Relaxed structures from a DFT study of a Ga vacancy near the interface of pseudomorphic Al0.5Ga0.5N on GaN(0001)

They can include metastable forms and reference structures, such as a clean host or a free molecule. Learned potentials proposed many of the starting structures, and made any amorphous part.

A periodic cell (Al40Ga119N160, charge +2, net moment 1 μB), relaxed in r2SCAN:
319
Lattice="12.7344 0 0 0 11.0283 0 0 0 25.6158" pbc="T T T"
N 3.969 2.482 0.39
N 4.596 3.559 0.435
N 1.467 4.671 0.615
N 6.537 1.732 0.713
N 9.582 1.839 0.666
N 0.003 1.861 0.707
N 7.892 4.579 0.678
N 11.119 4.587 0.721
N 6.357 7.35 0.673
N 9.543 7.325 0.72
N 3.162 7.385 0.712
N 12.727 7.358 0.674
N 1.594 10.129 0.71
N 4.764 10.15 0.678
N 7.998 10.069 0.711
N 11.145 10.11 0.679
Ga 11.117 0.914 1.341
Ga 9.539 3.669 1.338
Ga 11.147 6.42 1.345
Ga 6.394 9.229 1.339
Ga 12.698 9.152 1.345
Ga 4.941 0.917 1.381
Ga 8.076 0.856 1.37
Ga 6.452 3.519 1.394
Ga 0.021 3.709 1.36
Ga 1.576 6.405 1.35
Ga 7.954 6.411 1.351
Ga 3.177 9.25 1.367
Ga 9.576 9.154 1.353
Ga 1.294 0.779 1.483
Ga 4.758 6.782 1.467
N 1.59 0.914 3.322
N 4.784 0.919 3.292
N 7.98 0.906 3.314
N 11.152 0.92 3.294
N 6.367 3.664 3.3
N 9.538 3.671 3.291
N 12.723 3.681 3.305
N 1.582 6.444 3.298
N 4.778 6.44 3.306
N 7.954 6.428 3.297
N 11.143 6.433 3.297
N 0.003 9.195 3.294
N 3.189 9.191 3.305
N 6.367 9.188 3.287
N 9.56 9.184 3.302
N 3.166 3.686 3.44
Ga 3.195 1.853 3.93
Ga 1.579 4.603 3.935
Ga 4.767 4.58 3.926
Ga 11.132 4.598 3.942
Ga 9.557 7.348 3.945
Ga 12.724 7.351 3.949
Ga 6.389 1.824 3.968
Ga 9.56 1.841 3.958
Ga 12.712 1.868 3.976
Ga 7.963 4.595 3.953
Ga 3.149 7.351 3.971
Ga 6.396 7.36 3.97
Ga 1.592 10.082 3.978
Ga 4.781 10.104 3.958
Ga 7.973 10.099 3.955
Ga 11.144 10.111 3.952
N -0.001 1.84 5.905
N 3.184 1.829 5.886
N 6.37 1.836 5.899
N 9.553 1.839 5.899
N 1.578 4.604 5.9
N 4.782 4.602 5.883
N 7.956 4.594 5.893
N 11.135 4.596 5.891
N 3.181 7.354 5.9
N 6.366 7.355 5.899
N 9.547 7.351 5.892
N 12.729 7.357 5.894
N 1.591 10.108 5.905
N 4.777 10.11 5.894
N 7.958 10.106 5.897
N 11.142 10.111 5.896
Ga 1.592 0.922 6.546
Ga 4.774 0.92 6.543
Ga 7.964 0.916 6.546
Ga 11.14 0.918 6.549
Ga 3.178 3.681 6.518
Ga 6.366 3.678 6.542
Ga 9.549 3.678 6.543
Ga 12.727 3.685 6.546
Ga 1.582 6.435 6.546
Ga 4.774 6.432 6.544
Ga 7.961 6.431 6.544
Ga 11.138 6.432 6.54
Ga 6.369 9.193 6.548
Ga 9.551 9.187 6.543
Ga 12.727 9.189 6.548
Ga 3.186 9.192 6.551
N 1.589 0.921 8.49
N 4.773 0.92 8.486
N 7.957 0.919 8.49
N 11.14 0.92 8.491
N 3.181 3.678 8.473
N 6.363 3.677 8.487
N 9.546 3.678 8.487
N 12.729 3.678 8.492
N 1.588 6.437 8.489
N 4.772 6.435 8.488
N 7.955 6.434 8.486
N 11.139 6.435 8.488
N 3.182 9.192 8.492
N 6.364 9.192 8.489
N 9.548 9.191 8.489
N 12.731 9.193 8.49
Ga 3.183 1.844 9.126
Ga 6.364 1.839 9.131
Ga 9.549 1.841 9.13
Ga 12.73 1.84 9.133
Ga 1.591 4.596 9.124
Ga 4.768 4.594 9.128
Ga 7.956 4.597 9.129
Ga 11.137 4.597 9.133
Ga 3.179 7.353 9.133
Ga 6.365 7.354 9.13
Ga 9.547 7.353 9.132
Ga 12.731 7.354 9.131
Ga 1.587 10.111 9.133
Ga 4.775 10.113 9.132
Ga 7.956 10.109 9.133
Ga 11.14 10.111 9.132
N 3.183 1.843 11.074
N 6.361 1.839 11.082
N 9.549 1.842 11.078
N 12.729 1.839 11.083
N 1.591 4.598 11.074
N 4.768 4.596 11.079
N 7.956 4.599 11.077
N 11.136 4.596 11.083
N 3.178 7.353 11.083
N 6.365 7.356 11.077
N 9.544 7.353 11.082
N 12.732 7.356 11.078
N 1.586 10.111 11.083
N 4.774 10.114 11.078
N 7.953 10.11 11.083
N 11.141 10.113 11.078
Ga 1.59 0.923 11.712
Ga 4.769 0.921 11.723
Ga 7.957 0.922 11.713
Ga 11.137 0.92 11.723
Ga 3.178 3.678 11.723
Ga 6.364 3.68 11.712
Ga 9.544 3.677 11.723
Ga 12.732 3.68 11.711
Ga 1.586 6.434 11.722
Ga 4.773 6.436 11.712
Ga 7.953 6.434 11.723
Ga 11.139 6.437 11.713
Ga 3.181 9.194 11.713
Ga 6.362 9.191 11.724
Ga 9.548 9.193 11.714
Ga 12.729 9.192 11.723
N 1.621 0.941 13.662
N 4.741 0.905 13.687
N 7.987 0.94 13.663
N 11.107 0.904 13.686
N 0.028 3.698 13.662
N 3.149 3.662 13.687
N 6.394 3.698 13.663
N 9.515 3.661 13.686
N 1.557 6.419 13.686
N 7.924 6.419 13.686
N 4.803 6.455 13.663
N 11.169 6.456 13.662
N 3.212 9.213 13.663
N 6.332 9.175 13.687
N 9.578 9.212 13.664
N 12.7 9.177 13.686
Al 3.18 1.842 14.266
Ga 6.365 1.842 14.277
Al 9.547 1.842 14.265
Ga 12.732 1.842 14.274
Al 1.588 4.599 14.265
Ga 4.773 4.599 14.277
Al 7.955 4.599 14.265
Ga 11.138 4.6 14.274
Ga 3.182 7.357 14.276
Al 6.364 7.356 14.266
Ga 9.547 7.356 14.278
Al 12.73 7.357 14.264
Ga 1.589 10.113 14.277
Al 4.772 10.113 14.266
Ga 7.957 10.113 14.278
Al 11.139 10.113 14.266
N 3.147 1.823 16.164
N 9.514 1.823 16.162
N 0.025 1.858 16.234
N 6.394 1.859 16.238
N 1.554 4.581 16.163
N 4.801 4.617 16.239
N 7.921 4.581 16.161
N 11.165 4.617 16.233
N 6.331 7.338 16.163
N 12.695 7.34 16.16
N 3.21 7.376 16.236
N 9.575 7.373 16.238
N 1.618 10.13 16.237
N 4.739 10.094 16.164
N 7.985 10.129 16.239
N 11.105 10.094 16.162
Al 1.591 0.925 16.793
Ga 4.766 0.918 16.796
Al 7.962 0.924 16.795
Ga 11.131 0.918 16.798
Ga 3.171 3.676 16.796
Al 6.369 3.683 16.792
Ga 9.538 3.676 16.797
Al 12.729 3.681 16.787
Ga 1.579 6.439 16.791
Al 4.776 6.443 16.793
Ga 7.947 6.433 16.8
Al 11.141 6.44 16.793
Al 3.184 9.198 16.796
Ga 6.356 9.189 16.8
Al 9.552 9.196 16.796
Ga 12.722 9.191 16.798
N 1.622 0.943 18.692
N 7.994 0.941 18.694
N 0.02 3.698 18.682
N 6.4 3.699 18.692
N 4.806 6.462 18.694
N 11.172 6.459 18.691
N 3.214 9.217 18.698
N 9.583 9.213 18.695
N 4.743 0.903 18.765
N 11.108 0.905 18.763
N 3.145 3.664 18.767
N 9.511 3.662 18.762
N 1.553 6.43 18.753
N 7.921 6.419 18.768
N 6.332 9.175 18.767
N 12.699 9.18 18.764
Ga 0.003 1.848 19.317
Al 3.176 1.835 19.309
Ga 6.377 1.844 19.312
Al 9.546 1.841 19.32
Al 1.566 4.608 19.292
Ga 4.785 4.609 19.304
Al 7.952 4.598 19.322
Ga 11.14 4.605 19.317
Ga 3.185 7.363 19.318
Al 6.36 7.355 19.327
Ga 9.554 7.36 19.323
Al 12.721 7.359 19.318
Ga 1.593 10.119 19.323
Al 4.77 10.109 19.321
Ga 7.965 10.114 19.32
Al 11.134 10.112 19.322
N 3.148 1.818 21.216
N 9.519 1.823 21.219
N 1.516 4.601 21.178
N 7.916 4.577 21.225
N 6.325 7.335 21.234
N 12.687 7.344 21.217
N 4.74 10.093 21.227
N 11.104 10.094 21.222
N 0.033 1.861 21.293
N 6.406 1.855 21.288
N 4.806 4.621 21.283
N 11.158 4.62 21.287
N 3.212 7.377 21.296
N 9.574 7.371 21.294
N 1.62 10.137 21.303
N 7.99 10.124 21.292
Ga 3.133 3.704 21.735
Al 1.593 0.93 21.843
Ga 4.779 0.918 21.82
Al 7.976 0.917 21.839
Ga 11.134 0.917 21.844
Al 6.37 3.675 21.833
Al 12.72 3.689 21.836
Ga 1.568 6.442 21.834
Al 4.772 6.441 21.84
Al 3.185 9.2 21.85
Ga 12.718 9.191 21.848
Ga 9.537 3.675 21.851
Ga 7.949 6.43 21.851
Al 11.139 6.439 21.852
Ga 6.36 9.19 21.851
Al 9.556 9.191 21.851
N 8.023 0.922 23.738
N 0.011 3.703 23.735
N 3.069 3.711 23.669
N 4.753 0.922 23.818
N 11.123 0.901 23.816
N 1.657 0.972 23.784
N 6.38 3.681 23.757
N 9.496 3.658 23.823
N 1.547 6.439 23.799
N 4.794 6.433 23.783
N 7.912 6.411 23.825
N 11.175 6.456 23.754
N 3.221 9.223 23.76
N 6.324 9.171 23.828
N 9.595 9.203 23.754
N 12.707 9.185 23.821
Al 3.209 1.943 24.198
Ga 4.697 4.552 24.209
Ga 6.428 1.811 24.365
Al 9.563 1.838 24.377
Ga 0.003 1.863 24.356
Al 1.554 4.617 24.369
Al 7.936 4.593 24.384
Ga 11.134 4.601 24.381
Al 6.359 7.346 24.375
Ga 9.554 7.348 24.378
Ga 3.164 7.363 24.359
Al 12.725 7.358 24.386
Ga 1.597 10.127 24.353
Al 4.77 10.124 24.379
Ga 7.979 10.098 24.368
Al 11.142 10.111 24.385

A periodic cell (Al40Ga119N160, charge +2, net moment 1 μB), relaxed in r2SCAN:
319
Lattice="12.7344 0 0 0 11.0283 0 0 0 25.6158" pbc="T T T"
N 3.183 2.249 0.647
N 1.941 4.402 0.647
N 6.375 1.836 0.708
N 9.548 1.828 0.679
N 12.73 1.838 0.708
N 4.416 4.397 0.699
N 7.888 4.58 0.689
N 11.208 4.583 0.731
N 0.059 7.306 0.688
N 6.299 7.3 0.688
N 9.551 7.328 0.726
N 3.183 7.386 0.711
N 7.946 10.086 0.725
N 11.153 10.086 0.681
N 1.625 10.196 0.726
N 4.741 10.191 0.683
N 3.182 3.684 0.928
Ga 7.97 0.903 1.348
Ga 11.131 0.898 1.336
Ga 9.545 3.664 1.334
Ga 7.934 6.426 1.341
Ga 0.025 9.194 1.335
Ga 6.33 9.19 1.335
Ga 9.555 9.175 1.348
Ga 1.583 1.008 1.367
Ga 4.785 0.999 1.356
Ga 0.053 3.63 1.366
Ga 6.318 3.627 1.365
Ga 1.663 6.415 1.355
Ga 4.696 6.415 1.366
Ga 11.163 6.432 1.352
Ga 3.187 9.234 1.355
N 7.949 0.92 3.296
N 11.152 0.918 3.288
N 1.635 0.983 3.298
N 4.732 0.98 3.29
N 0.068 3.684 3.296
N 6.301 3.684 3.295
N 9.548 3.68 3.285
N 1.625 6.371 3.289
N 4.74 6.372 3.296
N 7.944 6.434 3.29
N 11.155 6.436 3.297
N 0.027 9.188 3.286
N 3.184 9.193 3.298
N 6.335 9.188 3.286
N 9.552 9.189 3.296
Ga 0 1.84 3.95
Ga 6.364 1.84 3.95
Ga 9.551 1.835 3.938
Ga 7.941 4.601 3.934
Ga 11.158 4.6 3.932
Ga 0.017 7.338 3.936
Ga 6.349 7.337 3.936
Ga 9.549 7.349 3.936
Ga 1.607 10.133 3.939
Ga 4.758 10.134 3.942
Ga 7.951 10.1 3.933
Ga 11.149 10.101 3.936
Ga 3.185 1.962 3.983
Ga 1.688 4.541 3.982
Ga 4.678 4.54 3.982
Ga 3.182 7.355 3.952
N -0.001 1.84 5.888
N 6.365 1.84 5.888
N 9.55 1.837 5.882
N 3.183 1.854 5.919
N 1.601 4.592 5.917
N 4.764 4.592 5.917
N 7.951 4.592 5.878
N 11.148 4.591 5.877
N 9.549 7.348 5.882
N 0.009 7.35 5.88
N 3.182 7.358 5.889
N 6.356 7.35 5.88
N 1.593 10.122 5.882
N 4.772 10.123 5.884
N 7.955 10.106 5.88
N 11.144 10.107 5.882
Ga 1.587 0.923 6.546
Ga 4.777 0.924 6.546
Ga 7.96 0.915 6.531
Ga 11.139 0.916 6.532
Ga 6.369 3.675 6.544
Ga 9.55 3.676 6.525
Ga 12.73 3.675 6.543
Ga 1.593 6.439 6.545
Ga 4.772 6.439 6.545
Ga 7.955 6.433 6.527
Ga 11.144 6.433 6.527
Ga 0.002 9.192 6.528
Ga 3.182 9.2 6.536
Ga 6.364 9.192 6.527
Ga 9.549 9.188 6.527
Ga 3.183 3.68 6.591
N 1.59 0.921 8.491
N 4.774 0.921 8.488
N 7.957 0.92 8.48
N 11.142 0.92 8.478
N 3.182 3.678 8.518
N 6.365 3.677 8.489
N 9.549 3.678 8.473
N 12.733 3.677 8.488
N 1.591 6.435 8.487
N 4.773 6.435 8.49
N 7.956 6.434 8.475
N 11.142 6.434 8.477
N 0 9.191 8.475
N 3.182 9.193 8.483
N 6.364 9.191 8.475
N 9.549 9.191 8.477
Ga 3.183 1.835 9.14
Ga 6.367 1.838 9.132
Ga 9.55 1.84 9.12
Ga 12.729 1.838 9.132
Ga 1.586 4.6 9.139
Ga 4.778 4.599 9.142
Ga 7.961 4.598 9.123
Ga 11.138 4.596 9.126
Ga 3.181 7.355 9.133
Ga 6.369 7.355 9.124
Ga 9.548 7.352 9.12
Ga 12.732 7.355 9.124
Ga 1.588 10.109 9.129
Ga 4.776 10.11 9.127
Ga 7.957 10.108 9.123
Ga 11.142 10.11 9.12
N 3.184 1.839 11.085
N 6.364 1.838 11.082
N 9.551 1.841 11.07
N 12.73 1.838 11.082
N 1.59 4.599 11.084
N 4.773 4.596 11.09
N 7.96 4.598 11.073
N 11.138 4.595 11.078
N 0 7.355 11.073
N 3.179 7.353 11.083
N 6.369 7.355 11.073
N 9.547 7.352 11.074
N 1.587 10.109 11.081
N 4.777 10.111 11.075
N 7.955 10.109 11.076
N 11.143 10.111 11.07
Ga 1.59 0.92 11.716
Ga 4.774 0.918 11.726
Ga 7.96 0.92 11.71
Ga 11.137 0.918 11.721
Ga 3.18 3.677 11.727
Ga 6.37 3.678 11.715
Ga 9.547 3.676 11.721
Ga 12.731 3.678 11.715
Ga 1.587 6.436 11.726
Ga 4.776 6.438 11.715
Ga 7.957 6.434 11.721
Ga 11.141 6.435 11.71
Ga 3.183 9.193 11.713
Ga 6.365 9.19 11.722
Ga 9.55 9.191 11.708
Ga 12.729 9.19 11.722
N 1.621 0.938 13.666
N 4.744 0.902 13.69
N 7.99 0.938 13.662
N 11.109 0.902 13.685
N 0.029 3.696 13.666
N 3.151 3.66 13.691
N 6.399 3.696 13.666
N 9.518 3.659 13.685
N 1.559 6.418 13.689
N 7.927 6.417 13.685
N 4.806 6.454 13.666
N 11.172 6.453 13.661
N 3.214 9.211 13.664
N 6.336 9.174 13.686
N 9.581 9.209 13.661
N 12.701 9.174 13.686
Al 3.183 1.839 14.269
Ga 6.369 1.839 14.279
Al 9.55 1.839 14.268
Ga 12.732 1.839 14.279
Al 1.59 4.597 14.268
Ga 4.777 4.598 14.28
Al 7.96 4.597 14.267
Ga 11.141 4.598 14.279
Ga 3.183 7.356 14.28
Al 6.368 7.354 14.267
Ga 9.551 7.355 14.279
Al 12.731 7.354 14.268
Ga 1.591 10.11 14.28
Al 4.775 10.11 14.268
Ga 7.96 10.111 14.279
Al 11.14 10.111 14.267
N 3.149 1.819 16.167
N 9.517 1.821 16.166
N 0.026 1.856 16.24
N 6.398 1.856 16.24
N 1.556 4.578 16.167
N 4.805 4.614 16.243
N 7.927 4.579 16.165
N 11.169 4.615 16.24
N 6.335 7.335 16.165
N 12.698 7.335 16.165
N 3.212 7.372 16.241
N 9.579 7.371 16.241
N 1.619 10.126 16.241
N 4.742 10.09 16.165
N 7.988 10.128 16.241
N 11.107 10.091 16.166
Al 1.592 0.921 16.796
Ga 4.769 0.914 16.799
Al 7.964 0.922 16.801
Ga 11.132 0.915 16.805
Al -0.001 3.679 16.796
Ga 3.175 3.674 16.799
Al 6.374 3.679 16.796
Ga 9.542 3.673 16.804
Ga 1.581 6.433 16.799
Al 4.78 6.44 16.796
Ga 7.951 6.43 16.804
Al 11.144 6.437 16.801
Al 3.186 9.195 16.799
Ga 6.36 9.187 16.803
Al 9.554 9.194 16.802
Ga 12.724 9.187 16.803
N 1.621 0.938 18.695
N 7.994 0.939 18.702
N 0.028 3.696 18.696
N 6.407 3.696 18.696
N 4.81 6.461 18.696
N 11.176 6.454 18.702
N 3.217 9.214 18.701
N 9.584 9.211 18.702
N 4.746 0.9 18.765
N 11.108 0.901 18.772
N 3.151 3.66 18.769
N 9.518 3.659 18.771
N 1.557 6.421 18.766
N 7.926 6.416 18.772
N 6.335 9.174 18.77
N 12.7 9.173 18.77
Ga 0.003 1.843 19.324
Al 3.178 1.829 19.309
Ga 6.376 1.842 19.323
Al 9.546 1.838 19.332
Al 1.578 4.598 19.31
Ga 4.79 4.606 19.306
Al 7.957 4.595 19.33
Ga 11.146 4.601 19.329
Ga 3.189 7.36 19.322
Al 6.365 7.354 19.329
Ga 9.557 7.358 19.331
Al 12.727 7.353 19.329
Ga 1.595 10.114 19.326
Al 4.772 10.107 19.327
Ga 7.966 10.113 19.331
Al 11.136 10.107 19.332
N 3.147 1.808 21.209
N 9.514 1.82 21.234
N 1.544 4.582 21.21
N 7.925 4.576 21.233
N 6.331 7.336 21.233
N 12.698 7.334 21.233
N 4.74 10.091 21.231
N 11.107 10.087 21.234
N 0.029 1.858 21.301
N 6.398 1.857 21.301
N 4.816 4.621 21.279
N 11.171 4.614 21.305
N 3.213 7.374 21.3
N 9.581 7.37 21.304
N 1.62 10.129 21.301
N 7.988 10.126 21.304
Al 1.592 0.922 21.845
Ga 4.768 0.915 21.838
Al -0.001 3.68 21.847
Ga 3.176 3.675 21.754
Al 6.374 3.68 21.843
Ga 1.581 6.433 21.84
Al 4.779 6.441 21.842
Al 7.964 0.919 21.858
Ga 11.131 0.912 21.854
Ga 9.542 3.673 21.863
Ga 7.95 6.431 21.859
Al 11.145 6.437 21.863
Al 3.185 9.198 21.855
Ga 6.358 9.187 21.862
Al 9.553 9.191 21.862
Ga 12.725 9.186 21.86
N 3.153 3.662 23.703
N 4.728 0.918 23.828
N 7.992 0.937 23.762
N 11.11 0.897 23.826
N 1.637 0.957 23.763
N 0.05 3.702 23.766
N 6.387 3.7 23.764
N 9.514 3.662 23.841
N 1.566 6.399 23.83
N 4.8 6.443 23.762
N 7.916 6.414 23.832
N 11.184 6.455 23.768
N 3.218 9.218 23.761
N 6.318 9.169 23.84
N 9.586 9.208 23.766
N 12.713 9.167 23.838
Al 3.182 1.893 24.289
Al 1.634 4.572 24.289
Ga 4.741 4.579 24.273
Ga 6.376 1.837 24.367
Al 9.548 1.834 24.392
Ga 12.733 1.84 24.366
Al 7.944 4.597 24.395
Ga 11.154 4.601 24.382
Al 0.008 7.342 24.393
Al 6.353 7.344 24.394
Ga 3.185 7.367 24.367
Ga 9.554 7.352 24.384
Ga 1.602 10.127 24.378
Al 4.763 10.126 24.39
Ga 7.961 10.104 24.383
Al 11.142 10.101 24.393

A periodic cell (Al40Ga119N160, charge +2, net moment 1 μB), relaxed in r2SCAN:
319
Lattice="12.7344 0 0 0 11.0283 0 0 0 25.6158" pbc="T T T"
N 3.175 1.757 0.687
N 9.539 1.837 0.675
N 12.723 1.832 0.727
N 6.351 1.86 0.72
N 1.52 4.631 0.689
N 7.956 4.606 0.669
N 11.133 4.594 0.724
N 3.196 7.333 0.721
N 6.381 7.349 0.669
N 9.555 7.357 0.72
N 12.731 7.36 0.68
N 1.586 10.098 0.726
N 4.782 10.1 0.68
N 7.959 10.117 0.718
N 11.134 10.111 0.675
Ga 1.594 0.934 1.325
Ga 4.745 0.925 1.319
Ga 7.968 0.921 1.34
Ga 11.133 0.913 1.327
Ga 0.018 3.671 1.326
Ga 6.448 3.655 1.347
Ga 9.563 3.663 1.323
Ga 1.578 6.412 1.318
Ga 7.974 6.439 1.33
Ga 11.154 6.434 1.333
Ga 4.799 6.523 1.348
Ga 3.184 9.207 1.335
Ga 6.368 9.208 1.325
Ga 9.559 9.197 1.338
Ga 12.72 9.189 1.321
N 3.284 3.737 1.811
N 3.139 3.654 2.996
N 1.568 0.91 3.297
N 4.779 0.911 3.29
N 7.949 0.923 3.294
N 11.129 0.917 3.291
N 6.361 3.672 3.28
N 9.537 3.665 3.284
N 12.715 3.662 3.297
N 1.586 6.444 3.291
N 4.772 6.437 3.28
N 7.955 6.429 3.288
N 11.139 6.429 3.296
N 3.182 9.187 3.295
N 6.367 9.189 3.284
N 9.546 9.192 3.296
N 12.718 9.191 3.288
Ga 6.366 1.817 3.945
Ga 9.545 1.831 3.939
Ga 12.71 1.826 3.942
Ga 7.989 4.605 3.941
Ga 11.11 4.596 3.931
Ga 3.164 7.363 3.943
Ga 6.398 7.376 3.942
Ga 9.553 7.358 3.932
Ga 12.706 7.373 3.936
Ga 1.57 10.082 3.931
Ga 4.782 10.083 3.938
Ga 7.963 10.111 3.934
Ga 11.131 10.112 3.937
Ga 3.17 1.639 3.972
Ga 1.411 4.688 3.972
Ga 4.94 4.693 3.992
N 3.178 1.844 5.868
N 6.362 1.84 5.885
N 9.544 1.837 5.888
N 12.725 1.835 5.889
N 1.592 4.59 5.868
N 4.764 4.592 5.874
N 7.949 4.593 5.883
N 11.136 4.593 5.882
N 6.359 7.349 5.883
N 9.544 7.35 5.884
N 12.731 7.349 5.886
N 3.182 7.351 5.884
N 1.588 10.108 5.883
N 4.771 10.11 5.885
N 7.953 10.108 5.884
N 11.137 10.107 5.888
Ga 1.569 0.911 6.539
Ga 4.783 0.913 6.54
Ga 7.96 0.913 6.536
Ga 11.131 0.913 6.536
Ga 3.172 3.672 6.53
Ga 6.377 3.663 6.548
Ga 9.547 3.671 6.536
Ga 12.714 3.664 6.539
Ga 1.587 6.446 6.539
Ga 7.959 6.434 6.536
Ga 11.135 6.433 6.534
Ga 4.768 6.452 6.547
Ga 3.177 9.195 6.536
Ga 6.366 9.193 6.536
Ga 9.546 9.188 6.533
Ga 12.725 9.19 6.534
N 1.589 0.919 8.479
N 4.769 0.92 8.477
N 7.952 0.919 8.482
N 11.138 0.919 8.481
N 3.18 3.676 8.464
N 6.36 3.676 8.482
N 9.545 3.676 8.479
N 12.732 3.677 8.479
N 1.589 6.43 8.476
N 4.771 6.43 8.482
N 7.954 6.432 8.478
N 11.138 6.432 8.481
N 3.179 9.188 8.481
N 6.362 9.189 8.479
N 9.545 9.189 8.482
N 12.731 9.19 8.479
Ga 3.18 1.838 9.127
Ga 6.363 1.835 9.131
Ga 9.547 1.838 9.126
Ga 12.727 1.836 9.128
Ga 1.588 4.595 9.126
Ga 4.769 4.593 9.131
Ga 7.958 4.597 9.128
Ga 11.136 4.596 9.128
Ga 3.177 7.352 9.131
Ga 6.367 7.353 9.128
Ga 9.546 7.352 9.127
Ga 12.729 7.353 9.125
Ga 1.586 10.107 9.129
Ga 4.772 10.108 9.127
Ga 7.955 10.107 9.128
Ga 11.139 10.109 9.125
N 3.183 1.841 11.069
N 6.361 1.837 11.078
N 9.549 1.84 11.072
N 12.73 1.837 11.076
N 1.593 4.596 11.069
N 4.769 4.593 11.076
N 7.957 4.596 11.072
N 11.138 4.593 11.076
N 0 7.353 11.07
N 3.179 7.351 11.077
N 6.366 7.353 11.072
N 9.545 7.35 11.077
N 1.587 10.109 11.076
N 4.774 10.112 11.071
N 7.953 10.108 11.077
N 11.142 10.11 11.071
Ga 1.59 0.92 11.713
Ga 4.77 0.918 11.724
Ga 7.958 0.92 11.713
Ga 11.137 0.918 11.722
Ga 3.178 3.675 11.726
Ga 6.366 3.677 11.714
Ga 9.546 3.675 11.723
Ga 12.733 3.677 11.712
Ga 1.587 6.432 11.724
Ga 4.774 6.434 11.714
Ga 7.954 6.433 11.725
Ga 11.141 6.434 11.711
Ga 3.182 9.192 11.713
Ga 6.362 9.19 11.724
Ga 9.549 9.191 11.712
Ga 12.729 9.189 11.722
N 1.623 0.939 13.66
N 4.743 0.903 13.684
N 7.989 0.939 13.661
N 11.111 0.902 13.682
N 0.031 3.696 13.659
N 3.152 3.659 13.685
N 6.397 3.696 13.662
N 9.518 3.66 13.684
N 1.56 6.416 13.684
N 7.926 6.416 13.685
N 4.806 6.452 13.662
N 11.173 6.453 13.659
N 3.214 9.209 13.66
N 6.334 9.173 13.684
N 9.581 9.21 13.66
N 12.703 9.173 13.682
Ga 0 1.84 14.28
Al 3.183 1.839 14.27
Ga 6.367 1.84 14.282
Al 9.55 1.839 14.268
Al 1.591 4.596 14.27
Ga 4.776 4.597 14.284
Al 7.958 4.596 14.27
Ga 11.143 4.598 14.28
Al -0.001 7.354 14.268
Ga 3.184 7.354 14.282
Al 6.366 7.354 14.27
Ga 9.552 7.354 14.28
Ga 1.592 10.111 14.28
Al 4.774 10.11 14.268
Ga 7.96 10.111 14.28
Al 11.142 10.111 14.267
N 3.151 1.822 16.165
N 9.519 1.821 16.162
N 0.03 1.857 16.236
N 6.397 1.858 16.24
N 1.56 4.578 16.164
N 4.805 4.614 16.243
N 7.926 4.577 16.165
N 11.173 4.614 16.237
N 6.334 7.335 16.165
N 12.702 7.335 16.162
N 3.214 7.371 16.24
N 9.581 7.371 16.237
N 1.622 10.129 16.237
N 4.742 10.092 16.163
N 7.989 10.128 16.238
N 11.111 10.092 16.161
Al 1.595 0.923 16.801
Ga 4.767 0.916 16.805
Al 7.965 0.923 16.8
Ga 11.136 0.916 16.805
Al 0.004 3.68 16.8
Ga 3.176 3.674 16.807
Al 6.372 3.681 16.804
Ga 9.545 3.673 16.804
Ga 1.583 6.431 16.805
Al 4.78 6.438 16.804
Ga 7.953 6.431 16.804
Al 11.148 6.438 16.8
Al 3.188 9.196 16.801
Ga 6.36 9.189 16.804
Al 9.556 9.195 16.8
Ga 12.727 9.188 16.805
N 1.628 0.942 18.697
N 7.996 0.942 18.697
N 0.037 3.698 18.696
N 6.403 3.7 18.706
N 4.811 6.455 18.706
N 11.18 6.456 18.697
N 3.219 9.214 18.698
N 9.588 9.213 18.696
N 4.744 0.903 18.767
N 11.113 0.903 18.766
N 3.154 3.661 18.774
N 9.522 3.66 18.766
N 1.561 6.417 18.767
N 7.93 6.418 18.767
N 6.336 9.176 18.767
N 12.704 9.174 18.767
Ga 0.009 1.845 19.332
Al 3.179 1.835 19.328
Ga 6.376 1.839 19.325
Al 9.55 1.838 19.329
Al 1.586 4.596 19.328
Ga 4.783 4.602 19.33
Al 7.962 4.597 19.326
Ga 11.154 4.602 19.33
Ga 3.187 7.363 19.327
Al 6.369 7.356 19.326
Ga 9.563 7.36 19.328
Al 12.732 7.353 19.331
Ga 1.599 10.118 19.332
Al 4.772 10.109 19.33
Ga 7.97 10.116 19.328
Al 11.141 10.11 19.329
N 3.149 1.819 21.227
N 9.519 1.821 21.226
N 1.557 4.578 21.227
N 7.933 4.579 21.226
N 6.339 7.34 21.226
N 12.704 7.334 21.228
N 4.741 10.094 21.229
N 11.111 10.092 21.226
N 0.034 1.86 21.298
N 6.401 1.855 21.297
N 4.809 4.617 21.325
N 11.18 4.616 21.298
N 3.214 7.377 21.298
N 9.588 7.373 21.295
N 1.625 10.133 21.299
N 7.994 10.131 21.296
Ga 3.156 3.662 21.835
Al 6.392 3.672 21.827
Ga 7.961 6.435 21.849
Al 4.782 6.46 21.828
Al 1.595 0.924 21.866
Ga 4.765 0.917 21.86
Al 7.97 0.922 21.855
Ga 11.139 0.916 21.856
Al 0.007 3.68 21.866
Ga 9.554 3.672 21.854
Ga 1.582 6.43 21.861
Al 11.152 6.438 21.859
Al 3.186 9.201 21.86
Ga 6.363 9.196 21.853
Al 9.56 9.196 21.856
Ga 12.728 9.188 21.858
N 4.741 0.907 23.826
N 7.994 0.945 23.759
N 11.108 0.902 23.821
N 1.633 0.951 23.765
N 0.049 3.698 23.764
N 3.159 3.663 23.839
N 6.417 3.696 23.759
N 9.521 3.659 23.822
N 1.565 6.412 23.826
N 7.93 6.418 23.818
N 4.816 6.469 23.76
N 11.184 6.455 23.76
N 3.222 9.214 23.763
N 6.334 9.175 23.822
N 9.588 9.214 23.757
N 12.703 9.173 23.823
Ga 4.78 4.6 24.131
Ga 0.005 1.843 24.383
Al 3.181 1.846 24.438
Ga 6.37 1.827 24.37
Al 9.552 1.838 24.384
Al 1.598 4.593 24.438
Al 7.976 4.606 24.376
Ga 11.16 4.599 24.381
Al 0.001 7.353 24.392
Ga 3.173 7.365 24.372
Al 6.384 7.362 24.376
Ga 9.568 7.361 24.375
Ga 1.594 10.122 24.383
Al 4.773 10.113 24.39
Ga 7.97 10.115 24.372
Al 11.143 10.111 24.387
